Relaxed structures from a DFT study of the ligand transfer F* + Al(CH3)3 → CH3* + AlF(CH3)2, which hands CH3 to a top Mg atom (originally bonded to 5 F; already with 1 CH3 in place of as many F) on MgF2(110)

They can include metastable forms and reference structures, such as a clean host or a free molecule. Learned potentials proposed many of the starting structures, and made any amorphous part.

A slab (AlC4F95H12Mg48), relaxed in r2SCAN+rVV10 with the first 40 atoms held:
160
Lattice="13.0206 0 0 6.5103 12.1487 0 0 0 25" pbc="T T F"
F 0.002 -0.001 6
F 6.512 -0.001 6
F 6.512 3.036 6
F 13.023 3.036 6
F 6.512 6.074 6
F 13.022 6.073 6
F 6.512 9.111 6
F 13.022 9.111 6
Mg 6.51 1.518 7.135
Mg 13.02 1.518 7.135
Mg 6.51 4.555 7.135
Mg 13.02 4.555 7.135
Mg 6.51 7.592 7.135
Mg 13.02 7.592 7.135
Mg 6.51 10.629 7.135
Mg 13.02 10.629 7.135
F 2.028 1.517 7.167
F 4.482 1.518 7.162
F 8.538 1.517 7.167
F 10.992 1.518 7.162
F 4.481 4.555 7.162
F 8.538 4.554 7.167
F 10.992 4.554 7.162
F 15.048 4.555 7.167
F 4.481 7.592 7.162
F 8.538 7.591 7.167
F 10.992 7.591 7.162
F 15.048 7.592 7.167
F 8.538 10.629 7.167
F 10.992 10.629 7.162
F 15.048 10.629 7.167
F 17.503 10.629 7.162
Mg 3.255 -0.001 7.346
Mg 9.765 -0.001 7.346
Mg 3.255 3.036 7.346
Mg 9.765 3.036 7.346
Mg 3.255 6.074 7.346
Mg 9.765 6.073 7.346
Mg 9.765 9.11 7.346
Mg 16.275 9.111 7.346
F 6.501 3.038 8.541
F 13.012 3.041 8.549
F 6.495 6.075 8.547
F 6.498 9.113 8.55
F 13.008 9.106 8.539
F 13.009 12.145 8.54
F 13.008 6.072 8.551
F 19.518 12.147 8.551
F 3.28 0.001 9.266
F 3.274 3.032 9.267
F 9.805 3.058 9.257
F 3.267 6.065 9.259
F 9.804 6.077 9.275
F 9.791 9.102 9.268
F 16.299 9.108 9.258
F 16.314 12.14 9.252
Mg 6.532 0.002 10.514
F 1.316 1.512 10.48
F 7.825 1.515 10.466
Mg 9.782 1.517 10.504
Mg 6.536 3.039 10.511
Mg 13.049 3.026 10.521
Mg 3.26 4.545 10.54
F 7.819 4.569 10.497
F 14.323 4.563 10.515
Mg 6.516 6.074 10.527
Mg 13.029 6.075 10.523
F 5.215 7.597 10.543
F 7.814 7.59 10.514
F 14.324 7.589 10.509
Mg 16.282 7.588 10.524
Mg 6.524 9.108 10.531
Mg 13.03 9.121 10.5
F 7.814 10.626 10.504
Mg 9.769 10.633 10.542
F 14.335 10.626 10.47
Mg 16.289 10.624 10.533
Mg 6.536 12.147 10.535
Mg 3.272 1.515 10.556
F 5.226 1.519 10.554
F 11.745 1.515 10.569
F 5.215 4.545 10.552
F 11.749 4.547 10.603
Mg 9.776 4.575 10.579
Mg 9.772 7.586 10.578
F 11.74 7.592 10.578
F 11.73 10.641 10.551
F 18.247 10.635 10.578
F 3.185 0.001 11.835
F 9.75 0.001 11.79
F 3.164 3.04 11.839
F 9.741 3.003 11.772
F 16.264 6.073 11.802
F 9.746 9.131 11.815
F 16.245 9.098 11.808
F 9.76 6.089 11.867
F 0.129 0.038 12.539
F 6.608 3.046 12.473
F 13.195 2.976 12.522
F 6.506 6.09 12.502
F 13.123 6.076 12.548
F 6.565 9.115 12.514
F 13.102 9.142 12.468
F 13.148 12.129 12.483
F 4.591 1.526 13.547
Mg 9.77 3.041 13.673
F 11.064 4.51 13.666
Mg 3.305 6.062 13.707
Mg 9.775 9.116 13.734
Mg 16.281 9.101 13.722
Mg 16.313 12.144 13.699
Mg 3.35 0.019 13.767
F 11.012 1.53 13.803
Mg 3.314 3.006 13.769
F 8.542 4.525 13.781
Mg 13.042 4.527 13.839
F 11.051 7.625 13.781
Mg 13.043 7.654 13.806
F 17.532 10.61 13.808
Mg 6.555 1.528 13.863
F 8.572 1.506 13.942
Mg 12.99 1.51 13.949
F 4.509 4.55 13.851
Mg 6.544 4.551 13.885
Mg 9.81 6.054 13.881
F 15.058 7.543 13.937
F 4.5 7.596 13.889
Mg 6.547 7.59 13.925
F 8.566 7.606 13.923
Mg 6.544 10.617 13.928
F 11.046 10.606 13.851
F 15.089 10.644 13.941
Mg 13.062 10.657 13.907
F 15.052 4.588 13.986
F 8.573 10.656 13.961
F 6.434 0.029 15.027
F 6.465 3.03 15.018
F 12.913 3.073 15.042
F 6.535 6.057 15.045
F 13.15 9.107 14.998
F 12.756 6.124 15.106
F 6.504 9.106 15.066
F 19.36 12.133 15.063
C 2.405 1.512 15.199
H 3.018 0.751 15.727
H 1.439 1.375 15.681
H 2.777 2.408 15.736
H 8.887 5.886 15.854
H 9.781 4.381 16.107
C 9.831 5.469 16.236
H 10.783 8.724 16.303
Al 11.654 6.269 16.631
C 11.325 8.156 17.072
H 9.63 5.591 17.313
H 12.216 8.743 17.299
H 12.75 4.097 17.468
C 12.628 5.109 17.865
H 10.685 8.176 17.963
H 13.632 5.493 18.078
H 12.124 5.017 18.832

A slab (AlC4F95H12Mg48), relaxed in r2SCAN+rVV10 with the first 40 atoms held:
160
Lattice="13.0206 0 0 6.5103 12.1487 0 0 0 25" pbc="T T F"
F 0.002 -0.001 6
F 6.512 -0.001 6
F 6.512 3.036 6
F 13.023 3.036 6
F 6.512 6.074 6
F 13.022 6.073 6
F 6.512 9.111 6
F 13.022 9.111 6
Mg 6.51 1.518 7.135
Mg 13.02 1.518 7.135
Mg 6.51 4.555 7.135
Mg 13.02 4.555 7.135
Mg 6.51 7.592 7.135
Mg 13.02 7.592 7.135
Mg 6.51 10.629 7.135
Mg 13.02 10.629 7.135
F 2.028 1.517 7.167
F 4.482 1.518 7.162
F 8.538 1.517 7.167
F 10.992 1.518 7.162
F 4.481 4.555 7.162
F 8.538 4.554 7.167
F 10.992 4.554 7.162
F 15.048 4.555 7.167
F 4.481 7.592 7.162
F 8.538 7.591 7.167
F 10.992 7.591 7.162
F 15.048 7.592 7.167
F 8.538 10.629 7.167
F 10.992 10.629 7.162
F 15.048 10.629 7.167
F 17.503 10.629 7.162
Mg 3.255 -0.001 7.346
Mg 9.765 -0.001 7.346
Mg 3.255 3.036 7.346
Mg 9.765 3.036 7.346
Mg 3.255 6.074 7.346
Mg 9.765 6.073 7.346
Mg 9.765 9.11 7.346
Mg 16.275 9.111 7.346
F 6.498 0 8.547
F 6.502 3.042 8.546
F 13.006 3.036 8.543
F 6.495 6.078 8.548
F 13.004 6.072 8.546
F 6.499 9.107 8.536
F 19.516 12.145 8.543
F 13.005 9.111 8.55
F 3.295 3.045 9.261
F 9.792 3.035 9.258
F 3.289 6.078 9.274
F 9.789 6.076 9.256
F 9.782 9.116 9.261
F 16.317 9.097 9.275
F 9.805 12.144 9.26
F 16.307 12.139 9.261
Mg 0.026 0.008 10.518
F 1.314 1.515 10.46
Mg 3.277 1.513 10.529
F 7.829 1.517 10.477
Mg 9.779 1.515 10.528
Mg 6.54 3.034 10.519
Mg 13.046 3.033 10.518
F 7.824 4.57 10.48
Mg 9.779 4.555 10.522
F 14.319 4.558 10.501
Mg 6.52 6.069 10.518
Mg 13.03 6.076 10.524
F 7.816 7.589 10.507
Mg 9.775 7.595 10.527
F 11.727 7.597 10.548
F 14.324 7.589 10.514
Mg 6.524 9.122 10.487
Mg 13.037 9.111 10.535
F 7.821 10.636 10.475
Mg 9.775 10.634 10.545
F 14.333 10.62 10.483
Mg 13.05 12.142 10.527
F 5.24 1.518 10.568
F 11.736 1.517 10.563
F 5.232 4.547 10.595
F 11.732 4.542 10.557
Mg 3.257 4.556 10.567
F 5.236 7.592 10.593
Mg 16.282 7.59 10.596
F 11.732 10.635 10.574
Mg 16.287 10.617 10.555
F 18.252 10.644 10.567
F 3.19 0.002 11.822
F 9.739 0.011 11.806
F 3.167 2.999 11.796
F 9.722 3.048 11.809
F 9.755 6.071 11.804
F 16.249 6.06 11.835
F 9.741 9.103 11.811
F 16.24 9.131 11.852
F 0.143 0.055 12.518
F 13.097 2.981 12.506
F 6.723 3.063 12.495
F 6.653 6.065 12.543
F 13.011 6.071 12.501
F 13.076 9.109 12.517
F 6.634 9.167 12.451
F 13.183 12.121 12.503
F 4.637 1.542 13.496
F 4.563 7.57 13.637
Mg 3.39 0.037 13.749
Mg 3.325 2.993 13.719
Mg 9.74 3.054 13.719
F 4.561 4.517 13.665
Mg 9.836 6.084 13.709
Mg 6.555 7.661 13.74
Mg 9.784 9.127 13.722
Mg 16.313 12.13 13.715
F 10.987 1.542 13.812
F 11.009 4.538 13.838
F 15.058 4.49 13.772
Mg 3.287 6.026 13.808
Mg 16.326 9.08 13.827
F 11.053 10.606 13.837
F 17.575 10.624 13.752
Mg 6.566 1.523 13.882
Mg 12.963 1.523 13.921
Mg 13.061 4.547 13.88
Mg 6.519 4.551 13.868
F 8.562 7.562 13.923
F 11.023 7.612 13.897
Mg 13.071 7.59 13.921
F 15.08 7.557 13.883
Mg 13.078 10.624 13.935
Mg 6.574 10.659 13.88
F 8.596 10.672 13.939
F 8.568 1.513 14
F 8.542 4.622 14.04
F 15.104 10.637 14.006
F 6.404 0.026 15.037
F 12.963 3.041 15.04
F 6.441 3.066 15.033
F 13.045 6.05 15.041
F 6.633 9.096 14.977
F 19.345 12.139 15.043
F 6.187 6.235 15.114
F 13.058 9.102 15.069
C 2.447 1.488 15.164
H 1.509 1.147 15.599
H 3.197 0.889 15.724
H 2.572 2.46 15.676
H 15.55 5.436 15.814
H 17.594 9.258 15.78
H 16.009 8.361 15.968
H 3.873 4.32 16.176
C 3.516 5.349 16.287
C 17.045 8.484 16.324
Al 4.967 6.717 16.494
H 3.216 5.421 17.344
H 16.913 8.911 17.324
H 6.527 5.434 18.087
C 6.107 6.444 18.051
H 6.95 7.143 18.063
H 5.565 6.597 18.989

A slab (AlC4F95H12Mg48), relaxed in r2SCAN+rVV10 with the first 40 atoms held:
160
Lattice="13.0206 0 0 6.5103 12.1487 0 0 0 25" pbc="T T F"
F 0.002 -0.001 6
F 6.512 -0.001 6
F 6.512 3.036 6
F 13.023 3.036 6
F 6.512 6.074 6
F 13.022 6.073 6
F 6.512 9.111 6
F 13.022 9.111 6
Mg 6.51 1.518 7.135
Mg 13.02 1.518 7.135
Mg 6.51 4.555 7.135
Mg 13.02 4.555 7.135
Mg 6.51 7.592 7.135
Mg 13.02 7.592 7.135
Mg 6.51 10.629 7.135
Mg 13.02 10.629 7.135
F 2.028 1.517 7.167
F 4.482 1.518 7.162
F 8.538 1.517 7.167
F 10.992 1.518 7.162
F 4.481 4.555 7.162
F 8.538 4.554 7.167
F 10.992 4.554 7.162
F 15.048 4.555 7.167
F 4.481 7.592 7.162
F 8.538 7.591 7.167
F 10.992 7.591 7.162
F 15.048 7.592 7.167
F 8.538 10.629 7.167
F 10.992 10.629 7.162
F 15.048 10.629 7.167
F 17.503 10.629 7.162
Mg 3.255 -0.001 7.346
Mg 9.765 -0.001 7.346
Mg 3.255 3.036 7.346
Mg 9.765 3.036 7.346
Mg 3.255 6.074 7.346
Mg 9.765 6.073 7.346
Mg 9.765 9.11 7.346
Mg 16.275 9.111 7.346
F 6.501 3.038 8.541
F 13.012 3.041 8.548
F 6.494 6.075 8.547
F 6.499 9.113 8.549
F 13.008 9.106 8.539
F 13.009 12.145 8.54
F 13.008 6.072 8.551
F 19.518 12.147 8.55
F 3.28 0.001 9.266
F 3.274 3.032 9.267
F 9.805 3.058 9.257
F 3.266 6.065 9.259
F 9.804 6.078 9.276
F 9.79 9.102 9.268
F 16.298 9.108 9.258
F 16.313 12.14 9.252
Mg 6.531 0.002 10.514
F 1.316 1.512 10.481
F 7.825 1.515 10.467
Mg 9.781 1.517 10.504
Mg 6.536 3.039 10.512
Mg 13.048 3.026 10.521
Mg 3.26 4.545 10.54
F 7.819 4.57 10.498
F 14.323 4.564 10.516
Mg 6.515 6.075 10.527
Mg 13.028 6.074 10.524
F 5.214 7.598 10.543
F 7.814 7.59 10.515
F 14.324 7.588 10.51
Mg 16.282 7.588 10.524
Mg 6.524 9.108 10.531
Mg 13.029 9.121 10.5
F 7.814 10.626 10.504
Mg 9.769 10.633 10.542
F 14.335 10.626 10.471
Mg 16.288 10.625 10.533
Mg 6.535 12.147 10.534
Mg 3.272 1.515 10.556
F 5.226 1.52 10.554
F 11.745 1.515 10.569
F 5.214 4.545 10.552
F 11.749 4.546 10.603
Mg 9.776 4.575 10.579
Mg 9.771 7.586 10.578
F 11.74 7.592 10.578
F 11.73 10.641 10.551
F 18.247 10.634 10.578
F 3.185 0.001 11.835
F 9.751 0.001 11.789
F 3.163 3.04 11.839
F 9.74 3.003 11.772
F 16.264 6.073 11.802
F 9.745 9.131 11.815
F 16.243 9.098 11.807
F 9.762 6.089 11.868
F 0.128 0.037 12.539
F 6.61 3.048 12.473
F 13.194 2.975 12.521
F 6.505 6.09 12.502
F 13.12 6.077 12.549
F 6.566 9.115 12.514
F 13.101 9.141 12.469
F 13.147 12.129 12.483
F 4.592 1.528 13.546
Mg 9.768 3.041 13.674
F 11.064 4.509 13.668
Mg 3.306 6.062 13.706
Mg 9.773 9.116 13.734
Mg 16.278 9.101 13.72
Mg 16.314 12.145 13.698
Mg 3.352 0.02 13.766
F 11.011 1.532 13.804
Mg 3.312 3.006 13.77
F 8.542 4.527 13.783
Mg 13.041 4.525 13.84
F 11.05 7.626 13.785
Mg 13.042 7.654 13.807
F 17.532 10.608 13.807
Mg 6.555 1.529 13.863
F 8.572 1.506 13.941
Mg 12.989 1.509 13.948
F 4.508 4.549 13.852
Mg 6.544 4.552 13.885
Mg 9.812 6.054 13.882
F 15.057 7.541 13.937
F 4.499 7.597 13.888
Mg 6.546 7.591 13.925
F 8.565 7.605 13.922
Mg 6.543 10.617 13.927
F 11.045 10.605 13.852
F 15.088 10.645 13.941
Mg 13.062 10.657 13.906
F 15.051 4.589 13.986
F 8.572 10.658 13.961
F 6.431 0.03 15.027
F 6.469 3.03 15.018
F 12.92 3.071 15.041
F 6.53 6.058 15.045
F 13.15 9.107 14.998
F 12.757 6.122 15.106
F 6.507 9.107 15.066
F 19.352 12.132 15.063
C 2.404 1.508 15.198
H 3.047 0.773 15.728
H 1.443 1.33 15.675
H 2.733 2.421 15.735
H 8.891 5.907 15.866
H 9.762 4.388 16.103
C 9.831 5.474 16.24
H 10.785 8.711 16.323
Al 11.661 6.26 16.634
C 11.34 8.146 17.084
H 9.637 5.589 17.318
H 12.233 8.734 17.298
H 12.679 4.058 17.492
C 12.629 5.087 17.861
H 13.661 5.419 18.016
H 10.713 8.163 17.984
H 12.165 5.053 18.851

A slab (C2F94H6Mg48), relaxed in r2SCAN+rVV10 with the first 40 atoms held:
150
Lattice="13.0206 0 0 6.5103 12.1487 0 0 0 25" pbc="T T F"
F 0.002 -0.001 6
F 6.512 -0.001 6
F 6.512 3.036 6
F 13.023 3.036 6
F 6.512 6.074 6
F 13.022 6.073 6
F 6.512 9.111 6
F 13.022 9.111 6
Mg 6.51 1.518 7.135
Mg 13.02 1.518 7.135
Mg 6.51 4.555 7.135
Mg 13.02 4.555 7.135
Mg 6.51 7.592 7.135
Mg 13.02 7.592 7.135
Mg 6.51 10.629 7.135
Mg 13.02 10.629 7.135
F 2.028 1.517 7.167
F 4.482 1.518 7.162
F 8.538 1.517 7.167
F 10.992 1.518 7.162
F 4.481 4.555 7.162
F 8.538 4.554 7.167
F 10.992 4.554 7.162
F 15.048 4.555 7.167
F 4.481 7.592 7.162
F 8.538 7.591 7.167
F 10.992 7.591 7.162
F 15.048 7.592 7.167
F 8.538 10.629 7.167
F 10.992 10.629 7.162
F 15.048 10.629 7.167
F 17.503 10.629 7.162
Mg 3.255 -0.001 7.346
Mg 9.765 -0.001 7.346
Mg 3.255 3.036 7.346
Mg 9.765 3.036 7.346
Mg 3.255 6.074 7.346
Mg 9.765 6.073 7.346
Mg 9.765 9.11 7.346
Mg 16.275 9.111 7.346
F 6.501 0.01 8.528
F 6.513 3.031 8.549
F 13.007 3.034 8.543
F 6.511 6.062 8.521
F 13.007 6.068 8.543
F 6.496 9.124 8.544
F 13.007 9.115 8.544
F 19.521 12.144 8.546
F 3.294 0.015 9.273
F 9.754 3.035 9.258
F 3.302 3.055 9.294
F 3.282 6.032 9.285
F 9.767 6.072 9.257
F 9.783 9.137 9.258
F 16.298 9.098 9.257
F 16.278 12.141 9.259
F 7.823 7.629 10.433
Mg 0.017 0.008 10.527
F 1.304 1.511 10.487
F 7.808 1.508 10.532
Mg 9.773 1.507 10.523
F 11.719 1.505 10.529
Mg 6.524 3.034 10.505
Mg 13.036 3.029 10.517
F 11.719 4.542 10.535
F 14.315 4.549 10.538
F 7.806 4.558 10.542
Mg 9.773 4.562 10.528
Mg 6.517 6.114 10.454
Mg 13.026 6.069 10.519
F 5.223 7.615 10.512
Mg 9.769 7.61 10.52
F 11.716 7.594 10.514
F 14.315 7.587 10.501
Mg 16.276 7.566 10.546
Mg 6.516 9.128 10.527
Mg 13.025 9.093 10.531
F 7.816 10.641 10.52
F 11.727 10.621 10.538
F 14.328 10.604 10.464
Mg 16.281 10.611 10.53
Mg 13.036 12.111 10.466
Mg 3.267 1.534 10.569
F 5.254 1.51 10.61
F 5.255 4.552 10.593
Mg 9.769 10.649 10.555
F 18.238 10.649 10.567
Mg 3.259 4.541 10.706
F 9.732 3.03 11.793
F 9.72 6.088 11.802
F 9.759 9.116 11.814
F 16.253 9.108 11.802
F 16.221 12.141 11.812
F 3.245 0.013 11.851
F 3.205 2.937 11.895
F 16.278 6.143 11.864
F 6.697 6.26 12.398
F 13.136 12.001 12.432
F 0.09 0.038 12.525
F 12.973 2.953 12.489
F 12.933 6.115 12.481
F 6.558 9.133 12.517
F 13.057 9.094 12.525
F 6.739 3.007 12.603
F 4.697 4.532 13.304
F 14.936 4.526 13.47
Mg 6.573 4.738 13.548
Mg 6.589 1.338 13.634
F 4.691 1.621 13.74
Mg 9.818 3.039 13.691
Mg 9.779 6.114 13.714
Mg 16.29 9.028 13.712
Mg 9.781 9.161 13.728
Mg 16.287 12.092 13.725
Mg 3.32 0.116 13.785
F 10.959 1.479 13.82
F 10.972 4.589 13.805
Mg 13.018 4.559 13.83
F 17.516 10.578 13.826
Mg 12.961 1.522 13.926
F 8.526 4.522 13.944
Mg 3.292 5.919 13.91
F 4.527 7.558 13.908
Mg 6.521 7.641 13.949
F 11.002 7.628 13.895
Mg 13.052 7.558 13.94
Mg 6.534 10.64 13.918
F 8.562 10.672 13.914
F 11.029 10.677 13.902
F 8.533 1.543 13.988
Mg 3.328 3.198 13.985
F 15.068 7.541 13.961
F 8.555 7.622 13.965
Mg 13.042 10.559 13.952
F 15.067 10.585 13.964
F 6.521 5.989 14.941
F 6.542 0.036 14.988
F 12.787 3.07 15.009
F 12.997 6.02 15.037
F 12.842 0.001 15.051
F 6.533 9.143 15.089
F 13.004 9.071 15.097
C 2.327 1.469 15.194
H 2.07 0.5 15.647
H 1.514 2.094 15.573
H 3.181 1.802 15.807
C 3.514 4.634 15.81
H 3.799 5.649 16.149
H 4.342 4.057 16.253
H 2.632 4.402 16.419

A slab (AlC4F95H12Mg48), relaxed in r2SCAN+rVV10 with the first 40 atoms held:
160
Lattice="13.0206 0 0 6.5103 12.1487 0 0 0 25" pbc="T T F"
F 0.002 -0.001 6
F 6.512 -0.001 6
F 6.512 3.036 6
F 13.023 3.036 6
F 6.512 6.074 6
F 13.022 6.073 6
F 6.512 9.111 6
F 13.022 9.111 6
Mg 6.51 1.518 7.135
Mg 13.02 1.518 7.135
Mg 6.51 4.555 7.135
Mg 13.02 4.555 7.135
Mg 6.51 7.592 7.135
Mg 13.02 7.592 7.135
Mg 6.51 10.629 7.135
Mg 13.02 10.629 7.135
F 2.028 1.517 7.167
F 4.482 1.518 7.162
F 8.538 1.517 7.167
F 10.992 1.518 7.162
F 4.481 4.555 7.162
F 8.538 4.554 7.167
F 10.992 4.554 7.162
F 15.048 4.555 7.167
F 4.481 7.592 7.162
F 8.538 7.591 7.167
F 10.992 7.591 7.162
F 15.048 7.592 7.167
F 8.538 10.629 7.167
F 10.992 10.629 7.162
F 15.048 10.629 7.167
F 17.503 10.629 7.162
Mg 3.255 -0.001 7.346
Mg 9.765 -0.001 7.346
Mg 3.255 3.036 7.346
Mg 9.765 3.036 7.346
Mg 3.255 6.074 7.346
Mg 9.765 6.073 7.346
Mg 9.765 9.11 7.346
Mg 16.275 9.111 7.346
F 6.501 3.038 8.541
F 13.012 3.041 8.547
F 6.495 6.075 8.548
F 6.499 9.113 8.549
F 13.008 9.106 8.54
F 13.009 12.146 8.54
F 19.518 12.147 8.55
F 13.008 6.072 8.551
F 3.281 0.002 9.265
F 3.274 3.032 9.267
F 9.804 3.059 9.257
F 3.267 6.065 9.259
F 9.803 6.077 9.277
F 9.79 9.102 9.267
F 16.299 9.109 9.258
F 16.313 12.14 9.252
Mg 6.532 0.002 10.514
F 1.316 1.511 10.478
F 7.825 1.515 10.467
Mg 9.781 1.518 10.504
Mg 6.536 3.04 10.513
Mg 13.049 3.026 10.518
Mg 3.259 4.545 10.541
F 7.82 4.571 10.498
F 14.322 4.564 10.515
Mg 6.516 6.074 10.528
Mg 13.028 6.075 10.524
F 5.215 7.597 10.543
F 7.814 7.589 10.515
F 14.323 7.588 10.509
Mg 16.282 7.588 10.524
Mg 6.524 9.107 10.53
Mg 13.029 9.121 10.503
F 7.814 10.626 10.502
Mg 9.769 10.633 10.539
F 14.335 10.626 10.471
Mg 16.288 10.625 10.533
Mg 6.536 12.146 10.532
Mg 3.273 1.516 10.557
F 5.227 1.52 10.554
F 11.745 1.515 10.566
F 5.215 4.545 10.553
F 11.748 4.546 10.602
Mg 9.777 4.576 10.58
Mg 9.771 7.585 10.578
F 11.739 7.593 10.577
F 11.73 10.641 10.552
F 18.247 10.634 10.576
F 3.184 0 11.834
F 9.749 0.001 11.79
F 3.163 3.04 11.838
F 9.74 3.006 11.774
F 16.264 6.074 11.802
F 9.748 9.13 11.812
F 16.242 9.098 11.807
F 9.767 6.09 11.873
F 0.128 0.035 12.535
F 6.616 3.05 12.475
F 13.19 2.973 12.515
F 6.507 6.088 12.503
F 13.115 6.079 12.549
F 6.566 9.115 12.512
F 13.098 9.137 12.472
F 13.149 12.128 12.483
F 4.593 1.529 13.54
Mg 9.768 3.042 13.674
F 11.064 4.509 13.681
Mg 3.306 6.062 13.707
Mg 9.769 9.12 13.725
Mg 16.277 9.101 13.72
Mg 16.313 12.144 13.699
Mg 3.351 0.023 13.767
F 11.01 1.531 13.799
Mg 3.315 3.006 13.77
F 8.545 4.53 13.802
Mg 13.046 4.521 13.833
F 11.048 7.634 13.815
Mg 13.041 7.651 13.819
F 17.53 10.608 13.803
Mg 6.555 1.529 13.862
F 8.572 1.506 13.944
Mg 12.988 1.505 13.941
F 4.511 4.55 13.852
Mg 6.546 4.553 13.891
Mg 9.816 6.057 13.896
F 15.057 7.543 13.941
F 4.499 7.597 13.884
Mg 6.544 7.59 13.923
F 8.563 7.608 13.918
Mg 6.539 10.616 13.925
F 11.042 10.606 13.852
F 15.086 10.644 13.942
Mg 13.06 10.657 13.907
F 15.054 4.587 13.977
F 8.569 10.659 13.96
F 6.428 0.031 15.026
F 6.461 3.029 15.019
F 12.929 3.064 15.032
F 6.529 6.061 15.047
F 13.145 9.111 15.002
F 12.778 6.104 15.105
F 6.501 9.106 15.064
F 19.346 12.13 15.059
C 2.406 1.507 15.197
H 3.067 0.79 15.729
H 1.446 1.306 15.669
H 2.707 2.43 15.733
H 8.922 6 15.883
H 9.718 4.441 16.117
C 9.84 5.521 16.258
H 10.994 8.71 16.521
Al 11.714 6.194 16.662
C 11.537 8.065 17.222
H 9.647 5.644 17.335
H 12.583 3.885 17.444
H 12.48 8.575 17.425
C 12.638 4.912 17.812
H 13.702 5.154 17.909
H 10.959 8.073 18.154
H 12.231 4.916 18.829

A slab (AlC4F95H12Mg48), relaxed in r2SCAN+rVV10 with the first 40 atoms held:
160
Lattice="13.0206 0 0 6.5103 12.1487 0 0 0 25" pbc="T T F"
F 0.002 -0.001 6
F 6.512 -0.001 6
F 6.512 3.036 6
F 13.023 3.036 6
F 6.512 6.074 6
F 13.022 6.073 6
F 6.512 9.111 6
F 13.022 9.111 6
Mg 6.51 1.518 7.135
Mg 13.02 1.518 7.135
Mg 6.51 4.555 7.135
Mg 13.02 4.555 7.135
Mg 6.51 7.592 7.135
Mg 13.02 7.592 7.135
Mg 6.51 10.629 7.135
Mg 13.02 10.629 7.135
F 2.028 1.517 7.167
F 4.482 1.518 7.162
F 8.538 1.517 7.167
F 10.992 1.518 7.162
F 4.481 4.555 7.162
F 8.538 4.554 7.167
F 10.992 4.554 7.162
F 15.048 4.555 7.167
F 4.481 7.592 7.162
F 8.538 7.591 7.167
F 10.992 7.591 7.162
F 15.048 7.592 7.167
F 8.538 10.629 7.167
F 10.992 10.629 7.162
F 15.048 10.629 7.167
F 17.503 10.629 7.162
Mg 3.255 -0.001 7.346
Mg 9.765 -0.001 7.346
Mg 3.255 3.036 7.346
Mg 9.765 3.036 7.346
Mg 3.255 6.074 7.346
Mg 9.765 6.073 7.346
Mg 9.765 9.11 7.346
Mg 16.275 9.111 7.346
F 6.502 0.004 8.535
F 6.505 3.035 8.546
F 13.014 3.036 8.55
F 6.497 6.069 8.545
F 13.011 6.071 8.546
F 6.504 9.113 8.549
F 13.012 9.111 8.545
F 19.521 12.147 8.55
F 3.281 0.003 9.268
F 9.783 0.013 9.265
F 3.28 3.034 9.265
F 9.777 3.035 9.275
F 3.272 6.067 9.262
F 9.781 6.057 9.256
F 9.773 9.127 9.255
F 16.3 9.107 9.258
Mg 0.016 0.003 10.532
F 1.313 1.513 10.488
Mg 3.268 1.519 10.55
F 7.812 1.519 10.527
Mg 6.526 3.041 10.513
Mg 13.041 3.032 10.53
Mg 3.253 4.55 10.541
F 7.809 4.565 10.528
F 14.323 4.561 10.509
Mg 6.509 6.081 10.516
Mg 13.021 6.074 10.525
F 5.215 7.601 10.534
F 7.809 7.593 10.505
Mg 9.769 7.599 10.503
F 11.729 7.598 10.529
F 14.328 7.585 10.505
Mg 16.28 7.588 10.534
Mg 6.519 9.113 10.532
Mg 13.031 9.106 10.526
F 7.813 10.632 10.518
F 11.725 10.628 10.543
F 14.332 10.614 10.476
Mg 16.288 10.627 10.528
Mg 13.039 12.134 10.489
F 5.228 1.517 10.562
Mg 9.776 1.526 10.579
F 11.738 1.518 10.574
F 5.214 4.544 10.554
Mg 9.774 4.543 10.576
F 11.738 4.542 10.571
Mg 9.767 10.64 10.551
F 18.247 10.635 10.562
F 3.201 0.014 11.843
F 3.178 3.038 11.828
F 3.274 6.066 11.819
F 9.768 6.115 11.774
F 9.741 9.107 11.795
F 16.26 9.103 11.809
F 16.271 12.12 11.809
F 9.751 3.031 11.859
F 13.11 12.074 12.446
F 0.098 0.033 12.532
F 13.163 2.983 12.524
F 6.555 3.073 12.515
F 6.473 6.106 12.497
F 13.077 6.085 12.503
F 6.551 9.112 12.52
F 13.076 9.094 12.508
F 4.607 1.578 13.558
Mg 6.555 1.461 13.727
F 8.515 4.631 13.728
F 11.033 4.588 13.717
Mg 3.289 6.054 13.733
Mg 9.804 6.09 13.677
Mg 9.749 9.119 13.705
Mg 16.276 9.1 13.723
Mg 16.288 12.136 13.729
Mg 3.367 0.029 13.778
F 8.52 1.481 13.793
F 10.971 1.517 13.837
Mg 3.264 3 13.757
Mg 6.545 4.592 13.837
F 11.019 10.59 13.821
F 17.517 10.604 13.843
Mg 12.932 1.513 13.924
Mg 9.74 3.074 13.869
F 4.532 4.506 13.943
Mg 13.035 4.564 13.894
F 15.073 4.556 13.921
F 4.501 7.585 13.912
Mg 6.526 7.595 13.942
F 8.547 7.588 13.909
F 11.009 7.618 13.872
Mg 13.037 7.586 13.932
F 15.07 7.57 13.928
Mg 6.532 10.624 13.93
Mg 13.03 10.602 13.909
F 8.563 10.664 13.943
F 15.053 10.627 13.951
F 6.303 0.038 14.95
F 12.928 3.045 15.037
F 6.804 2.964 15.082
F 6.526 6.038 15.051
F 12.998 6.061 15.056
F 6.529 9.111 15.074
F 13.031 9.107 15.068
F 19.372 12.142 15.057
C 2.435 1.499 15.213
H 1.459 1.328 15.66
H 2.764 2.411 15.749
H 3.067 0.76 15.751
H 10.683 3.227 15.82
H 9.751 4.699 16.118
H 8.839 0.342 16.225
C 9.731 3.608 16.222
Al 7.915 2.777 16.596
C 8.263 0.881 16.992
H 7.377 0.274 17.178
H 9.947 3.463 17.293
H 6.811 4.917 17.495
H 8.881 0.843 17.898
C 6.937 3.895 17.865
H 5.934 3.502 18.062
H 7.437 3.963 18.835
